Simulation summary

| compound | space group | theory | result |
|---|---|---|---|
| K1 Rh1 S1 Se1 | C2/m | PET-OMat-S (machine-learned potential) | shear modulus (Hill average) 30.60 GPa; Young's modulus (Hill average) 77.77 GPa; highest zone-centre vibration of the computed cell 293.4 cm⁻¹; energy of mixing from KRhSe2 and KRhS2 in the P-3m1 structure 11.05 meV/atom; Poisson's ratio (Hill average) 0.271; longitudinal speed of sound in a polycrystal 4.527 km/s |
| K6AsBi | P-6m2 | PBEsol | shear modulus (Hill average) 5.94 GPa; Young's modulus (Hill average) 15.41 GPa; elastic constant C11 22.46 GPa; elastic constant C12 12.21 GPa; elastic constant C13 4.03 GPa; elastic constant C33 29.11 GPa |